Simulation summary

With GGA-PBE, we obtain for F–Si–CH2–Si–NH2 dimers at −1% strain a destabilisation due to strain and steric congestion of 0.36 eV per dimer and an IE of 4.21 eV.
Calculations on a +1%-strained surface of NC–Si–Si–Cl dimers with GGA-PBE yield a destabilisation due to strain and steric congestion of 0.22 eV per dimer and an IE of 7.08 eV.
With GGA-PBE, we obtain for the F–Si(O)–O–Si–CH₃ surface dimer (ε = +0.5%) a destabilisation due to strain and steric congestion of 0.54 eV per dimer and an IE of 5.16 eV.
With GGA-PBE, we obtain for the Si(CH₂)–Si dimer terminated by H₂N (left) and H (right) at a strain of +1.5% a destabilisation due to strain and steric congestion of 1.07 eV per dimer.
Calculations on Cl–Si(O)–NH–Si–Br dimers at +1% strain with GGA-PBE yield a destabilisation due to strain and steric congestion of 0.91 eV per dimer and an IE of 5.24 eV.
With GGA-PBE, we obtain for the H₂P-Si(O)-Si-OH dimer structure at ε = +0.5% a destabilisation due to strain and steric congestion of 1.01 eV per dimer and an IE of 4.60 eV.
With GGA-PBE, we obtain for H3C–Si–Si–F dimers a destabilisation due to strain and steric congestion of 0.17 eV per dimer and an IE of 4.78 eV.
With GGA-PBE, we obtain for the Si–Si dimer bearing H₂N– on the left atom and –CH₃ on the right a destabilisation due to strain and steric congestion of 0.19 eV per dimer and an IE of 3.73 eV.
With GGA-PBE, we obtain for the H₂N-Si(CH₂)-Si-CH₃ dimer structure at ε = +1.5% a destabilisation due to strain and steric congestion of 1.26 eV per dimer and an IE of 3.52 eV.
With GGA-PBE, we obtain for H–Si–Si(O)(O)–F dimers at −1.5% strain a destabilisation due to strain and steric congestion of 0.74 eV per dimer and an IE of 5.42 eV.
Calculations on the −1.7%-strained surface terminated by HO–Si–Si(O)–SH dimers with GGA-PBE yield a destabilisation due to strain and steric congestion of 0.99 eV per dimer and an IE of 4.75 eV.
Calculations on a surface with F–Si(O)–O–Si–OH dimers with GGA-PBE yield a destabilisation due to strain and steric congestion of 0.32 eV per dimer.